At the HSE06@PBE level, the (110) surface of zinc-blende CdTe [F-43m] (13.8 Å film) shows a calculated Eg of 1.94 eV. Experiment gives bulk CdTe (F-43m) a band gap of 1.45 eV (298 K).
According to HSE06 hybrid DFT, a sheet of GeSb2Se4 [R3m] (2 layers) (remark: doubtful: the step to a band edge, which was taken from another method's bands, may not hold here) has a calculated Eg of 0.00 eV.
According to r2SCAN meta-GGA, Ga3Al2As4P [Cm] has a calculated Eg of 1.74 eV.
At the HSE06@PBE level, the (001) surface of anticotunnite sodium sulfide (8.3 Å thick) shows a calculated Eg of 2.83 eV.
At the HSE06@PBE level, a nanosheet of PbSnO2 [P21/m] (2-layer-thick film) shows a calculated Eg of 2.10 eV.
According to PBE+D3(BJ), a nanosheet of Hf3SSe5 [Cm] (2-layer-thick film) has a calculated Eg of 0.48 eV.
According to PBE0@PBE, LaSi2TaO8 [I-4m2] has a calculated Eg of 5.70 eV.
According to DFT (PBE), the (010) surface of TiTaGe2 [Amm2] (7.5 Å thick) has a calculated Eg of 0.00 eV.